Q: What does GW (G₀W₀@PBEsol) give for rhombohedral AsP₃ in #146?
A: The calculated smallest direct gap is 1.857 eV.

Task: estimate the r²SCAN result for monoclinic Ba₄PI₄Br in #12 ((100)-plane biaxial strain: -1.6%).
Answer: calculated smallest direct gap 1.894 eV